(101) Ni2TlSe2 surface (I4/mmm, no. 139), 7.3 Å thick film; DFT-PBEsol; work function: 4.8 eV
ZrTiSi4 (C2/m, no. 12); DFT-PBEsol; formation energy: -0.7 eV per atom